Calculated properties

- WS$_2$ [P6$_3$/mmc], anion: S: HSE06+D3 energy of hydrolysis to H2S 0.68 eV per H₂O